## Na5GaGe2 in P21/m
r2SCAN meta-GGA results
density: 2.61 g cm⁻³
energy relative to the most stable decomposition products: -33 meV per atom
atomisation energy per atom: 2.19 eV/atom

## rucklidgeite (Bi2PbTe4) in R-3m
rev-vdW-DF2 results
density: 7.78 g cm⁻³
energy relative to the most stable decomposition products: -3 meV per atom
measured: density = 7.93 g/cm³ (trigonal, X-ray density)

## Ca3Mo2O7 in Cc
r²SCAN+U results
density: 4.62 g cm⁻³
energy relative to the most stable decomposition products: 10 meV per atom

## Heusler GaVRu2
r2SCAN meta-GGA results
density: 10.06 g cm⁻³
energy relative to the most stable decomposition products: -145 meV per atom
atomisation energy per atom: 5.58 eV/atom
DOS at the Fermi level: 0.13 per eV per atom